Calculated properties

* Zn$_{2}$As$_{2}$O$_{7}$ in C2/c, monoclinic: r2SCAN+rVV10 atomic volume 12.1 A^3/atom